Simulation summary

bare (0001) surface of α-Al2O3, etch step NF3(g) → F (on 1 Al) + NF2 (on 1 O) (NF3 breaking its N-F bond), 1.37 nm² surface cell by rev-vdW-DF2//r2SCAN+rVV10 (remark: not checked against measurements; a lower path may exist) -> intrinsic activation energy (relative to the adsorbed reactant) 0.30 eV, transition state energy with respect to the separated reactants -0.16 eV, transition-state energy relative to the final state, ETS − EFS 1.60 eV, overall activation energy, taken as the largest climb from any state to a later one 0.30 eV
amorphous indium gallium zinc oxide with an atomic ratio of In:Ga:Zn = 2:1:2, O atom (bonded to 3 In and 1 Zn at 2.04 to 2.40 Å), quenched sample no. 4, free of defects by HSE06 on r2SCAN geometries (remark: such values missed their lab check; a learned potential made the glass; the sign means little, as η is near 1) -> nuclear quadrupole coupling constant C_Q of ¹⁷O -3.55 MHz
the gas-phase dissociation ZrCl2(NEt2)⁺ (rearranged) → ZrCl2 + NEt2⁺ (rearranged) by ωB97M-V//ωB97X-D3(BJ) (remark: not checked against measurements) -> D(0 K) 2.68 eV
clean Cu(111), reaction RuO4 → RuO3* + O* at a full inhibitor layer of aniline (bound by aniline → C6H6N* + ½ H2; 5.4 per nm²), 1.48 nm² supercell, gas pressure 10 Pa by transition-state theory on r2SCAN+rVV10 (remark: not checked against measurements; from a constrained structure, not a true saddle; the top may be a constrained point on the way into the layer; with estimated vibrations) -> base-10 logarithm of the Arrhenius A factor for reaction from the adsorbed precursor state in s⁻¹ at 250 °C 11.9, log10 of the first-order rate constant for reaction of the adsorbed species, in s⁻¹, at 250 °C -22.3
Mo(CH3C(CH2)(CH3)N)((CH3)3CN) adsorbed on Si-terminated hexagonal MoSi2(10-11) by r2SCAN+rVV10//rev-vdW-DF2 (remark: the same calculation in rev-vdW-DF2 missed its lab check) -> ΔEf [Mo(s), CH4(g), NH3(g), H2(g) reference] 5.17 eV
amorphous SiO2 with 4.1 OH per 100 Å² of surface, reaction [C7H17NO2Si]H* + HfCl4 → [C7H17NO2Si]HfCl3* + HCl at a full inhibitor layer of (3-aminopropyl)triethoxysilane (bound by APTES + H* → SiC7H18NO2* + C2H6O; 1.4 per nm²), 1.45 nm² supercell by optB88-vdW//r2SCAN+rVV10 (remark: not checked against measurements; from a constrained structure, not a true saddle; one patch of a glass that a learned potential made; the products lie above the transition state; the slab has a lower form) -> ETS relative to the separated reactants 0.24 eV
Pt [Fm-3m, No. 225], self-supporting film (orientation (110), thickness 0.42 nm), number of atomic layers N = 3 by DFT-PBEsol (remark: not checked against measurements) -> energy ΔE above the bulk crystalline phase (T = 0 K) 1.076 eV per atom, effective surface energy γ_eff at 0 K (excess energy per nominal area) 2.38 J m-2
a-InGaZnO4 at a low density of 5.24 g/cm³, O atom (bonded to 2 Ga and 1 Zn; 3.83 Å from the defect) at interstitial H (charge -1; as H on metal; nearest metals Zn at 1.6 Å, Zn at 1.8 Å, Zn at 3.3 Å, Ga at 3.4 Å and Ga at 3.7 Å) by LAK on r2SCAN geometries (remark: such values missed their lab check; a learned potential made the glass; usually not the lowest form at this charge) -> nuclear quadrupole coupling constant C_Q of ¹⁷O 4.08 MHz